| Formula | Space group | Method | Remark | E$_{mix}$ (ref. TiVNi$_{2}$Si$_{4}$ and TiVNi$_{2}$Ge$_{4}$, both I4/mmm) [meV/atom] |
|---|---|---|---|---|
| TiVNi$_{2}$SiGe$_{3}$ | C2/m | r2SCAN meta-GGA | doubtful: the cell and its end members may not have kept one structure | 12.60 |